DFT results

With r2SCAN+D3(BJ), we obtain for a Cl substitutional on Te (Cl_Te) in skippenite (Bi2Se2Te) (space group R-3m, No. 166) (14.3% Cl doping) a unit-cell parameter a of 4.243 Å, a cell parameter along the c axis of 29.78 Å, an average distance from the dopant site to its 6 nearest neighbors of 3.245 Å and a ΔV/V (per-atom volumes) of 0.421 %.

Calculations on Ge substituting for V in scheelite-type YVO4 (space group I41/a) (1 in 4) with r²SCAN yield a unit-cell parameter a of 5.035 Å, a cell parameter along the c axis of 11.19 Å, an average distance from the dopant site to its 4 nearest neighbors of 1.766 Å and a ΔV/V (per-atom volumes) of 0.164 %.